Computed values

1. α-cristobalite SiO2(101) surface with 4.9 single silanol groups per nm², gain peak (mostly the O-H stretch of hydrogen-bonded OH bonded to Si; the lower in wavenumber of 2 such) in the infrared difference spectrum (after less before, reacting groups only, field normal to the surface, 20 cm-1 line width) of the step O-SiMe3* + Sn(NMe2)4 → O-Sn(NMe2)3* + SiMe3(NMe2) (earlier: SiMe3(NMe2) binds at O-H and loses NMe2 as HNMe2), 1.6 nm² supercell: r2SCAN+rVV10 (remark: not checked against measurements; the product may have lower forms) increase in infrared intensity per cell (equivalent single line of the same height) 690 km/mol
2. H-terminated Si(110) (apart from the reaction site), gain peak (mostly the antisymmetric stretch of H bonded to B and Ge) in the infrared difference spectrum (after less before, reacting groups only, field normal to the surface, 20 cm-1 line width) of the step B2H6(g) → BH3* + BH3(g) (at two bonded surface atoms (bare Ge and bare Ge)), 1.3 nm² supercell: r2SCAN+rVV10 (remark: not checked against measurements; the product may have lower forms) increase in infrared intensity per cell (equivalent single line of the same height) 22 km/mol